Crystal & Case & Functional & Remark & lg θeq for molecular adsorption at 250 °C, with no reactions considered \\
\hline
clean (100)-oriented TiN surface & Mo(C6H6)2 adsorbed on a full inhibitor layer of butanethiol (bound by BuSH → C4H9S* + ½ H2; 5.6 per nm²), A = 1.78 nm², P = 10 Pa & transition-state theory on optB88-vdW//r2SCAN+rVV10 & not checked against measurements; a structure isn't fully relaxed; its electronic state is in doubt; the reference layer relaxed to a lower form; with estimated vibrations & -8.9 \\